Calculated properties

GaSb (110)/ZrNi3 interface by r2SCAN with HSE06 band edges (remark: this method failed its lab check) => ΦBn 0.26 eV, ΦBp 0.28 eV
O-terminated diamond (100)/NbPt2 interface by r2SCAN with HSE06 band edges (remark: this method failed its lab check) => ΦBn 3.77 eV, ΦBp 1.53 eV
ThNi2 (10-11) (P6/mmm) on an InI (111) (Cmcm) substrate by r2SCAN+rVV10 with HSE06 band edges (remark: this method failed a lab check: a barrier's change between two metals on one substrate) => ΦBn 0.80 eV, ΦBp 0.62 eV
1L-GaSe on a Co (0001) electrode by r2SCAN+rVV10 with HSE06 band edges (remark: this method failed a lab check: a barrier's change between two contacts, against spectra) => ΦBn 0.713 eV, ΦBp 2.275 eV
ZnO (10-10)/PtGe interface by r2SCAN with HSE06 band edges (remark: this method failed its lab check) => ΦBn -0.01 eV, ΦBp 2.51 eV
Pt3Sn (111)/Ta2O5 (100) (B-type pentoxide type) stack by r2SCAN+rVV10 with HSE06 band edges => ΦBn 1.09 eV
ZrN on InAlAs2(001) by r2SCAN with HSE06 band edges (remark: this method failed a lab check: a barrier's change between two contacts on one III–V crystal; this method failed a lab check: a barrier's change between two nitrides or other such compounds on Si or Ge) => ΦBn 0.41 eV, ΦBp 0.95 eV
1L-HfSe2 on a Re (0001) electrode by r2SCAN+rVV10 with HSE06 band edges (remark: this method failed a lab check: a barrier's change between two contacts, against spectra) => ΦBn 0.216 eV, ΦBp 0.92 eV
As in place of Si at the interface of TiN(001) on Si(001), 1.35×10¹⁴ per cm² by HSE06 hybrid DFT (remark: an idealized interface; the same calculation in r2SCAN failed its lab check) => n-type SBH 0.38 eV, p-type SBH 0.77 eV
C2/m TaSb2(10-1) on Pnma Rb2ZnCl4(001) by r2SCAN+rVV10 with HSE06 band edges (remark: this method failed a lab check: a barrier's change between two metals on one substrate) => ΦBn 3.32 eV, ΦBp 2.64 eV
1L-α-In2Se3 (tetrahedral In down) on a Cu (110) electrode by r2SCAN+rVV10 with HSE06 band edges (remark: this method failed a lab check: a barrier's change between two contacts, against spectra) => ΦBn 0.183 eV, ΦBp 1.355 eV
Ge (111)/Ir interface by r2SCAN with HSE06 band edges => ΦBn 0.66 eV, ΦBp 0.00 eV; vs lab value: Ir on Ge: Schottky barrier for electrons = 0.42 eV (300 K, n-type, highest reported value)
β-Ga2O3 (100)/Ni2Ga3 interface by r2SCAN with HSE06 band edges (remark: this method failed its lab check) => ΦBn 0.28 eV, ΦBp 3.91 eV
AlGaN2 (0001)/TaCr2 interface by r2SCAN with HSE06 band edges (remark: this method failed its lab check) => ΦBn 1.48 eV, ΦBp 2.70 eV
1L-SnSe on a VTe2 electrode by r2SCAN+rVV10 with HSE06 band edges (remark: this method failed a lab check: a barrier's change between two contacts, against spectra) => ΦBn 1.341 eV, ΦBp 0.204 eV
GaN (000-1)/Hf2Si interface by r2SCAN with HSE06 band edges (remark: this method failed its lab check) => ΦBn 0.84 eV, ΦBp 2.31 eV